Computed values

LaBiHf2O7 (space group P43), temperature: 300; DFT (r2SCAN); κ_L along the highest-κ direction at room temperature (r2SCAN, BTE) 1.11 W/(m K); isotope-pure κ_ph at room temperature, averaged over directions (BTE, r2SCAN) 1.03 W/(m K); four-phonon scattering fraction for heat-carrying modes at room temperature from the Boltzmann transport equation with r2SCAN 15.1 %; Λ_50 at room temperature (phonon BTE, r2SCAN) 2.7 nm; κ_lat along the a axis at room temperature from the phonon Boltzmann equation in r2SCAN 0.98 W/(m K); lattice thermal conductivity along the b axis at room temperature (BTE, r2SCAN) 0.98 W/(m K)
BiMgLaO (space group No. 129), temperature: 300; DFT (r2SCAN); κ_L along the highest-κ direction at room temperature (r2SCAN, BTE) 4.75 W/(m K); isotope-pure κ_ph at room temperature, averaged over directions (BTE, r2SCAN) 4.07 W/(m K); four-phonon scattering fraction for heat-carrying modes at room temperature from the Boltzmann transport equation with r2SCAN 7.2 %; Λ_50 at room temperature (phonon BTE, r2SCAN) 19.1 nm; κ_lat along the a axis at room temperature from the phonon Boltzmann equation in r2SCAN 4.75 W/(m K); lattice thermal conductivity along the b axis at room temperature (BTE, r2SCAN) 4.75 W/(m K)
Zn3MgSe4 (space group No. 215), temperature: 300; DFT (r2SCAN); κ_L along the highest-κ direction at room temperature (r2SCAN, BTE) 13.23 W/(m K); isotope-pure κ_ph at room temperature, averaged over directions (BTE, r2SCAN) 13.95 W/(m K); four-phonon scattering fraction for heat-carrying modes at room temperature from the Boltzmann transport equation with r2SCAN 15.6 %; Λ_50 at room temperature (phonon BTE, r2SCAN) 106.4 nm; κ_lat along the a axis at room temperature from the phonon Boltzmann equation in r2SCAN 13.23 W/(m K); lattice thermal conductivity along the b axis at room temperature (BTE, r2SCAN) 13.23 W/(m K)
RhZrAs (space group No. 216), temperature: 300; DFT (r2SCAN); κ_L along the highest-κ direction at room temperature (r2SCAN, BTE) 23.16 W/(m K); isotope-pure κ_ph at room temperature, averaged over directions (BTE, r2SCAN) 23.65 W/(m K); four-phonon scattering fraction for heat-carrying modes at room temperature from the Boltzmann transport equation with r2SCAN 6.7 %; Λ_50 at room temperature (phonon BTE, r2SCAN) 44.9 nm; κ_lat along the a axis at room temperature from the phonon Boltzmann equation in r2SCAN 23.16 W/(m K); lattice thermal conductivity along the b axis at room temperature (BTE, r2SCAN) 23.16 W/(m K)
Al3TlTe5 (space group No. 155), temperature: 300; DFT (r2SCAN); κ_L along the highest-κ direction at room temperature (r2SCAN, BTE) 0.69 W/(m K); isotope-pure κ_ph at room temperature, averaged over directions (BTE, r2SCAN) 0.52 W/(m K); four-phonon scattering fraction for heat-carrying modes at room temperature from the Boltzmann transport equation with r2SCAN 9.3 %; Λ_50 at room temperature (phonon BTE, r2SCAN) 46.9 nm; κ_lat along the a axis at room temperature from the phonon Boltzmann equation in r2SCAN 0.42 W/(m K); lattice thermal conductivity along the b axis at room temperature (BTE, r2SCAN) 0.42 W/(m K)
GaSiCN (space group P3m1), temperature: 300; DFT (r2SCAN); κ_L along the highest-κ direction at room temperature (r2SCAN, BTE) 221.09 W/(m K); isotope-pure κ_ph at room temperature, averaged over directions (BTE, r2SCAN) 223.45 W/(m K); four-phonon scattering fraction for heat-carrying modes at room temperature from the Boltzmann transport equation with r2SCAN 2.3 %; Λ_50 at room temperature (phonon BTE, r2SCAN) 887.0 nm; κ_lat along the a axis at room temperature from the phonon Boltzmann equation in r2SCAN 221.09 W/(m K); lattice thermal conductivity along the b axis at room temperature (BTE, r2SCAN) 221.09 W/(m K)
YRhN2 (space group R-3m), temperature: 300; DFT (r2SCAN); κ_L along the highest-κ direction at room temperature (r2SCAN, BTE) 58.92 W/(m K); isotope-pure κ_ph at room temperature, averaged over directions (BTE, r2SCAN) 49.40 W/(m K); four-phonon scattering fraction for heat-carrying modes at room temperature from the Boltzmann transport equation with r2SCAN 7.9 %; Λ_50 at room temperature (phonon BTE, r2SCAN) 67.5 nm; κ_lat along the a axis at room temperature from the phonon Boltzmann equation in r2SCAN 58.92 W/(m K); lattice thermal conductivity along the b axis at room temperature (BTE, r2SCAN) 58.92 W/(m K)
W3HfO8 (space group No. 156), temperature: 300; DFT (r2SCAN); κ_L along the highest-κ direction at room temperature (r2SCAN, BTE) 16.62 W/(m K); isotope-pure κ_ph at room temperature, averaged over directions (BTE, r2SCAN) 15.11 W/(m K); four-phonon scattering fraction for heat-carrying modes at room temperature from the Boltzmann transport equation with r2SCAN 2.8 %; Λ_50 at room temperature (phonon BTE, r2SCAN) 97.6 nm; κ_lat along the a axis at room temperature from the phonon Boltzmann equation in r2SCAN 16.62 W/(m K); lattice thermal conductivity along the b axis at room temperature (BTE, r2SCAN) 16.62 W/(m K)
Be3TeSe2 (space group No. 9), temperature: 300; r2SCAN+rVV10; κ_L along the highest-κ direction at room temperature (r2SCAN, BTE) 44.49 W/(m K); isotope-pure κ_ph at room temperature, averaged over directions (BTE, r2SCAN) 64.32 W/(m K); four-phonon scattering fraction for heat-carrying modes at room temperature from the Boltzmann transport equation with r2SCAN 5.5 %; Λ_50 at room temperature (phonon BTE, r2SCAN) 219.0 nm; κ_lat along the a axis at room temperature from the phonon Boltzmann equation in r2SCAN 43.21 W/(m K); lattice thermal conductivity along the b axis at room temperature (BTE, r2SCAN) 38.74 W/(m K)
In4ZnHgIr2 (space group No. 84), temperature: 300; DFT (r2SCAN); κ_L along the highest-κ direction at room temperature (r2SCAN, BTE) 2.16 W/(m K); isotope-pure κ_ph at room temperature, averaged over directions (BTE, r2SCAN) 2.09 W/(m K); four-phonon scattering fraction for heat-carrying modes at room temperature from the Boltzmann transport equation with r2SCAN 8.2 %; Λ_50 at room temperature (phonon BTE, r2SCAN) 39.9 nm; κ_lat along the a axis at room temperature from the phonon Boltzmann equation in r2SCAN 2.16 W/(m K); lattice thermal conductivity along the b axis at room temperature (BTE, r2SCAN) 2.16 W/(m K)
Al2LiPS2 (space group No. 36); DFT (r2SCAN); κ_L along the highest-κ direction at room temperature (r2SCAN, BTE) 42.39 W/(m K)
kesterite-type ZnAg2GeS4; DFT (r2SCAN); κ_L along the highest-κ direction at room temperature (r2SCAN, BTE) 0.74 W/(m K)
AlWO4 (space group C2/m), temperature: 300; DFT (r2SCAN); κ_L along the highest-κ direction at room temperature (r2SCAN, BTE) 45.94 W/(m K); isotope-pure κ_ph at room temperature, averaged over directions (BTE, r2SCAN) 33.55 W/(m K); four-phonon scattering fraction for heat-carrying modes at room temperature from the Boltzmann transport equation with r2SCAN 2.4 %; Λ_50 at room temperature (phonon BTE, r2SCAN) 73.4 nm; κ_lat along the a axis at room temperature from the phonon Boltzmann equation in r2SCAN 25.50 W/(m K); lattice thermal conductivity along the b axis at room temperature (BTE, r2SCAN) 45.94 W/(m K)
Sn3TeSe2 (space group No. 62), temperature: 300; r2SCAN+rVV10; κ_L along the highest-κ direction at room temperature (r2SCAN, BTE) 1.60 W/(m K); isotope-pure κ_ph at room temperature, averaged over directions (BTE, r2SCAN) 1.09 W/(m K); four-phonon scattering fraction for heat-carrying modes at room temperature from the Boltzmann transport equation with r2SCAN 12.7 %; Λ_50 at room temperature (phonon BTE, r2SCAN) 16.5 nm; κ_lat along the a axis at room temperature from the phonon Boltzmann equation in r2SCAN 0.70 W/(m K); lattice thermal conductivity along the b axis at room temperature (BTE, r2SCAN) 1.60 W/(m K)
WScO4 (space group No. 12), temperature: 300; DFT (r2SCAN); κ_L along the highest-κ direction at room temperature (r2SCAN, BTE) 21.62 W/(m K); isotope-pure κ_ph at room temperature, averaged over directions (BTE, r2SCAN) 14.20 W/(m K); four-phonon scattering fraction for heat-carrying modes at room temperature from the Boltzmann transport equation with r2SCAN 4.1 %; Λ_50 at room temperature (phonon BTE, r2SCAN) 31.0 nm; κ_lat along the a axis at room temperature from the phonon Boltzmann equation in r2SCAN 10.60 W/(m K); lattice thermal conductivity along the b axis at room temperature (BTE, r2SCAN) 21.62 W/(m K)
PtBeO3 (space group No. 167), temperature: 300; DFT (r2SCAN); κ_L along the highest-κ direction at room temperature (r2SCAN, BTE) 29.31 W/(m K); isotope-pure κ_ph at room temperature, averaged over directions (BTE, r2SCAN) 25.22 W/(m K); four-phonon scattering fraction for heat-carrying modes at room temperature from the Boltzmann transport equation with r2SCAN 10.6 %; Λ_50 at room temperature (phonon BTE, r2SCAN) 70.1 nm; κ_lat along the a axis at room temperature from the phonon Boltzmann equation in r2SCAN 23.00 W/(m K); lattice thermal conductivity along the b axis at room temperature (BTE, r2SCAN) 23.00 W/(m K)
CrSiP2ON5 (space group Cm), temperature: 300, grain: 20; DFT (r2SCAN) (remark: without scattering by spins); κ_L along the highest-κ direction at room temperature (r2SCAN, BTE) 84.58 W/(m K); isotope-pure κ_ph at room temperature, averaged over directions (BTE, r2SCAN) 59.03 W/(m K); κ_lat along the a axis at room temperature from the phonon Boltzmann equation in r2SCAN 33.33 W/(m K); lattice thermal conductivity along the b axis at room temperature (BTE, r2SCAN) 84.58 W/(m K); c-axis lattice thermal conductivity at room temperature from the Boltzmann transport equation with r2SCAN 57.64 W/(m K)
PtPdNd2O5 (space group No. 76), temperature: 300; DFT (r2SCAN); κ_L along the highest-κ direction at room temperature (r2SCAN, BTE) 6.67 W/(m K); isotope-pure κ_ph at room temperature, averaged over directions (BTE, r2SCAN) 6.33 W/(m K); four-phonon scattering fraction for heat-carrying modes at room temperature from the Boltzmann transport equation with r2SCAN 5.2 %; Λ_50 at room temperature (phonon BTE, r2SCAN) 71.0 nm; κ_lat along the a axis at room temperature from the phonon Boltzmann equation in r2SCAN 6.01 W/(m K); lattice thermal conductivity along the b axis at room temperature (BTE, r2SCAN) 6.01 W/(m K)
AlGa3O6 (space group No. 148); DFT (r2SCAN); κ_L along the highest-κ direction at room temperature (r2SCAN, BTE) 14.64 W/(m K)
NbTaNa2O4 (space group No. 164), temperature: 300; DFT (r2SCAN); κ_L along the highest-κ direction at room temperature (r2SCAN, BTE) 46.26 W/(m K); isotope-pure κ_ph at room temperature, averaged over directions (BTE, r2SCAN) 32.05 W/(m K); four-phonon scattering fraction for heat-carrying modes at room temperature from the Boltzmann transport equation with r2SCAN 4.0 %; Λ_50 at room temperature (phonon BTE, r2SCAN) 54.8 nm; κ_lat along the a axis at room temperature from the phonon Boltzmann equation in r2SCAN 46.26 W/(m K); lattice thermal conductivity along the b axis at room temperature (BTE, r2SCAN) 46.26 W/(m K)
chalcopyrite CdGeAs2 (space group I-42d), temperature: 300, grain: 50; DFT (r2SCAN); κ_L along the highest-κ direction at room temperature (r2SCAN, BTE) 7.42 W/(m K); isotope-pure κ_ph at room temperature, averaged over directions (BTE, r2SCAN) 7.41 W/(m K); four-phonon scattering fraction for heat-carrying modes at room temperature from the Boltzmann transport equation with r2SCAN 12.3 %; Λ_50 at room temperature (phonon BTE, r2SCAN) 247.7 nm; κ_lat along the a axis at room temperature from the phonon Boltzmann equation in r2SCAN 7.28 W/(m K); lattice thermal conductivity along the b axis at room temperature (BTE, r2SCAN) 7.28 W/(m K) [measured: thermal conductivity = 4.18 W/(m K) (single crystal, in the basal plane)]
InAuO2 (space group No. 166), temperature: 300; DFT (r2SCAN); κ_L along the highest-κ direction at room temperature (r2SCAN, BTE) 35.33 W/(m K); isotope-pure κ_ph at room temperature, averaged over directions (BTE, r2SCAN) 25.45 W/(m K); four-phonon scattering fraction for heat-carrying modes at room temperature from the Boltzmann transport equation with r2SCAN 15.0 %; Λ_50 at room temperature (phonon BTE, r2SCAN) 86.9 nm; κ_lat along the a axis at room temperature from the phonon Boltzmann equation in r2SCAN 20.47 W/(m K); lattice thermal conductivity along the b axis at room temperature (BTE, r2SCAN) 20.47 W/(m K)
SnCs2SiTe4 (space group No. 14), temperature: 300; r2SCAN+rVV10; κ_L along the highest-κ direction at room temperature (r2SCAN, BTE) 0.23 W/(m K); isotope-pure κ_ph at room temperature, averaged over directions (BTE, r2SCAN) 0.22 W/(m K); four-phonon scattering fraction for heat-carrying modes at room temperature from the Boltzmann transport equation with r2SCAN 15.1 %; Λ_50 at room temperature (phonon BTE, r2SCAN) 6.7 nm; κ_lat along the a axis at room temperature from the phonon Boltzmann equation in r2SCAN 0.21 W/(m K); lattice thermal conductivity along the b axis at room temperature (BTE, r2SCAN) 0.22 W/(m K)
half-Heusler SnPtTi, temperature: 300; DFT (r2SCAN); κ_L along the highest-κ direction at room temperature (r2SCAN, BTE) 18.92 W/(m K); isotope-pure κ_ph at room temperature, averaged over directions (BTE, r2SCAN) 19.43 W/(m K); four-phonon scattering fraction for heat-carrying modes at room temperature from the Boltzmann transport equation with r2SCAN 4.5 %; Λ_50 at room temperature (phonon BTE, r2SCAN) 143.8 nm; κ_lat along the a axis at room temperature from the phonon Boltzmann equation in r2SCAN 18.92 W/(m K); lattice thermal conductivity along the b axis at room temperature (BTE, r2SCAN) 18.92 W/(m K)